| Crystal | System | Theory | Remark | Result |
|---|---|---|---|---|
| bare h-La2O3(0001) | band of the antisymmetric La-O stretch of O bonded to three La and Mo (mixed with the La-O stretch of O bonded to La and Mo; 2 modes per cell) at the reacting site after the step MoO2Cl2 → MoO2Cl* + Cl*, cell area 1.2 nm² | DFT (PBEsol) | such values missed their lab check in r2SCAN+rVV10; the product may have lower forms; less sure, as it couples to atoms that were held | mean harmonic wavenumber weighted by IR intensity 483 1/cm |
| orthorhombic (Pca2_1) Hf0.5Zr0.5O2(001) ferroelectric capacitor with Ta-terminated TaN(111) electrodes at zero bias | 8 cation layers thick, ordered alloy, rock-salt TaN strained to match the film, abrupt interfaces, single domain, polarization referenced to cubic fluorite, 1/2 extra N per outermost cation at the top interface, polarization pointing away from that interface | PBEsol on r2SCAN+rVV10 geometries | the same calculation in HSE06 missed its lab check; an electrode reconstructed | n-type Schottky barrier with polarisation pointing away from the interface 0.86 eV; conduction-band offset from the electrode Fermi level (P toward the interface) 1.58 eV; Φp (P pointing away from the interface) 3.20 eV; p-type Schottky barrier with polarisation pointing towards the interface 2.48 eV |
| aqueous reaction Si(OH)2(NHSiH3)(OP(O)(OH)2) + H2O2 → SiH3(NH2) + Si(OH)2(OOH)(OP(O)(OH)2) | 1 molar in pure water, molecules treated as undissociated, explicit solvent omitted | ωB97M-V/SMD//B3LYP-D4 | checked against only a few measurements | change in Gibbs energy on reaction at 25 °C -10.5 kJ/mol; electronic reaction energy -6.1 kJ/mol |
| orthorhombic antipolar ZrO2 (space group No. 61, Pbca) containing thulium on 18.8% of its cation sites and charge-balancing oxygen vacancies on 4.69% of its O sites | zero pressure, one Zr26Tm6O61 SQS | r2SCAN meta-GGA | not checked against measurements; the polar phase is strongly distorted; a more distorted form of the stress-free antipolar phase is lower | E − E_Pca2_1 4.2 meV per formula unit |
| OH-terminated α-cristobalite SiO2(101) bearing 4.9 single Si–OH groups per square nanometer | C atom (in C8H17N2Ni; bonded to H, N and 2 C; C-N 1.46 Å, C-C 1.52 to 1.53 Å) of the adsorbed product of the step O-H* + Ni(iPr-amd)2 → O-Ni(iPr-amd)* + HiPr-amd (iPr-amd = N,N'-diisopropylacetamidinato), surface coverage 0.61 nm⁻² | HSE06 ΔSCF on r2SCAN+rVV10 geometries | not checked against measurements; the product may have lower forms | XPS chemical shift of C 1s vs. C bonded to 4 H in CH4(g) 1.06 eV |
| Si0.5Ge0.5(100) p(2×2) buckled-dimer surface with 4.9 H atoms nm⁻² adsorbed on the initially clean surface | removal of one surface atom as SiH4(g), 1.23 nm² surface cell | r2SCAN+rVV10 | not checked against measurements; an upper bound; one random arrangement of the alloy | lowest removal energy found among the sites, with any ligands supplied by the surface 4.32 eV |
| isolated slab with 6 metal-atom layers built from bulk P42/nmc Hf0.5Zr0.5O2 in the (101) orientation | hkl referred to a 3.6×3.6×5.2 Å cell, Hf/Zr alternating planes, clean surfaces, 2 Ga substituting Hf and 1 O vacancy per 45 Å², dopants in cation layer 2 | r2SCAN+rVV10 | not checked against measurements; the doped film is only metastable | mean change on doping in the bond vectors of cation layer 1, counted from the face near the dopants 0.59 angstrom; mean change on doping in the bond vectors of cation layer 2, counted from the face near the dopants 0.54 angstrom; mean change on doping in the bond vectors of cation layer 3, counted from the face near the dopants 0.13 angstrom; mean change on doping in the bond vectors of cation layer 4, counted from the face near the dopants 0.03 angstrom; mean change on doping in the bond vectors of cation layer 5, counted from the face near the dopants 0.01 angstrom; mean change on doping in the bond vectors of cation layer 6, counted from the face near the dopants 0.01 angstrom |
| baddeleyite-type HfO2 | tin replacing hafnium next to magnesium replacing hafnium, charge -1, spin 1/2, about C1 symmetry, nucleus: Mg with 6 O at 2.01 to 2.25 Å, part of the defect, 2.17 Å from the atom with the most spin | DD-PBE0 on HSE06 geometries | this charge is never the stable one; the isotropic part lacks core polarization | A_iso(²⁵Mg) 1.98 MHz; ²⁵Mg axial hyperfine parameter b (A∥ = a + 2b) -0.25 MHz |